{"formula": "CaAlSnH", "sg": "P3m1", "xc": "r²SCAN+rVV10", "E_f [eV per atom]": -0.46}
{"formula": "BaAg2Ge2", "sg": "I4/mmm", "xc": "r2SCAN", "net spin moment [Bohr magnetons per atom]": 0.00}
{"formula": "vanadium diantimonide", "sg": "I4/mcm", "xc": "PBE", "ρ [g/cm³]": 8.01, "E_compound − E_competing phases [meV per atom]": 36, "cohesive energy of the solid [eV per atom]": 3.65, "total DOS at the Fermi energy [per eV per atom]": 0.92}
{"formula": "K4TeI2", "sg": "P-3m1", "case": "(0001) surface", "xc": "r²SCAN+rVV10", "ionization energy [eV]": 5.48}
{"formula": "CsPtGa", "sg": "P4/nmm", "case": "(001) surface", "xc": "PBE", "E_vac − E_F [eV]": 1.65}
{"formula": "aluminum telluride", "sg": "Cc", "xc": "r²SCAN+rVV10", "net spin moment [Bohr magnetons per atom]": 0.00}
{"formula": "Si: the Si(001) surface with 2 As, 1 P and 1 H added, structure 9909cb", "xc": "r2SCAN", "energy difference ΔE with respect to the starting configuration [eV]": -5.18}
{"formula": "niobium-doped MoTe2 with a dopant concentration of 10^20.7 cm⁻³, annealed at 425 °C after growth at 425 °C, an anion share of 0.3 and a hydrogen partial pressure of 10^0 bar", "xc": "HSE06 defect energies in mass action", "remark": "a lower limit", "log10 of the solubility limit in cm⁻³": 21.50}